Calculated properties

r2SCAN meta-GGA run on AuH2Li (R-3m), +3% [0001] uniaxial strain, lateral dimensions fixed finished: calculated lowest direct band-gap energy E_dir = 0.938 eV
r2SCAN meta-GGA run on Ba3MgAg2 (P4/mmm) finished: enthalpy of formation = -0.16 eV per atom